First-principles data

Rh2ZnIn (space group P4/mmm), +2% biaxial strain in the (110) plane | HISS | average DOS within approximately ±0.2 eV of the Fermi level: 0.249 states/eV per atom | mean Fermi velocity ⟨vF⟩: 8.272 10⁵ m/s | strain energy Es: 12.00 meV per atom | average in-plane stress (tensile positive): 6.219 GPa
monoclinic Al4N3Sb (space group Cm, no. 8) | r2SCAN+D3(BJ) | average DOS within approximately ±0.2 eV of the Fermi level: 0.218 states/eV per atom
rutile-type IrO2, +1% uniaxial strain along [100] | WC | average DOS within approximately ±0.2 eV of the Fermi level: 0.485 states/eV per atom
monoclinic Ag3Ti2 (space group C2/m, no. 12) | PBEsol+SOC | average DOS within approximately ±0.2 eV of the Fermi level: 1.019 states/eV per atom | largest atomic spin magnetic moment: 0.866 μ_B | maximum absolute site-resolved orbital moment m_orb: 0.007 μ_B
VH (space group Cccm) | SCAN | average DOS within approximately ±0.2 eV of the Fermi level: 0.288 states/eV per atom | mean Fermi velocity ⟨vF⟩: 4.623 10⁵ m/s
trigonal Nb2Ru (space group P-3m1, no. 164) | HISS | average DOS within approximately ±0.2 eV of the Fermi level: 0.283 states/eV per atom | shear modulus (VRH average): 113.6 GPa | Young's modulus (Voigt–Reuss–Hill average): 296.0 GPa | stiffness matrix element C11: 393.4 GPa | stiffness matrix element C12: 159.1 GPa | stiffness matrix element C13: 193.4 GPa
orthorhombic AlYZn2 (space group Amm2, no. 38) | DFT-LDA | average DOS within approximately ±0.2 eV of the Fermi level: 0.360 states/eV per atom
tetragonal GaGeRu2 (space group P4/mmm, no. 123) | DFT-LDA | average DOS within approximately ±0.2 eV of the Fermi level: 0.556 states/eV per atom | mean Fermi velocity ⟨vF⟩: 4.796 10⁵ m/s